{"formula": "*RuO2 → *RuO + *O over Ru(10-15)", "xc": "r2SCAN+rVV10//rev-vdW-DF2", "remark": "the same calculation in rev-vdW-DF2 missed its lab check", "forward barrier Ea,fwd, referenced to the adsorbed reactant [eV]": 0.37, "apparent activation barrier, referenced to the gas-phase reactant [eV]": -6.71}
{"formula": "initially bare Cu(100), after adsorbing 3.9 N per nm²", "case": "removal of one surface atom as Cu(g), 1.01 nm² cell", "xc": "r2SCAN+rVV10", "remark": "not checked against measurements; an upper bound", "minimum removal energy over the sites sampled, any ligands coming from the surface [eV]": 4.91}
{"formula": "α-quartz SiO2", "case": "magnesium substitutional on silicon complexed with a carbon substitutional on oxygen, charge -1, spin 1/2, about C1 symmetry, nucleus: Mg with 3 O at 1.85 to 2.41 Å and 1 C at 2.06 Å, part of the defect, 2.06 Å from the atom with the most spin", "xc": "HSE06", "remark": "the isotropic part lacks core polarization", "isotropic HFCC of magnesium-25 [MHz]": 8.44, "anisotropic ²⁵Mg hyperfine coupling constant b (A∥ = a + 2b) [MHz]": -0.33}
{"formula": "reaction Al(CH3CH(CH2)CH3)3* → Al(CH3CH(CH2)CH3)2* + CH3CH(CH2)CH3* on Al/Ni-terminated NiAl(110) precovered with 3.0 (Cp) per nm²", "case": "surface cell area 1.64 nm²", "xc": "harmonic transition-state theory on rev-vdW-DF2", "remark": "this method missed its lab check on clean surfaces' barriers; the barrier may be too high, as the path starts above the reactants' lowest state; the saddle has no imaginary mode on a rigid slab; may be too fast, as any rise to the separated fragments isn't counted", "log₁₀ of the reaction probability per gas-surface collision at 300 °C, without blocking by the layer": -15.5}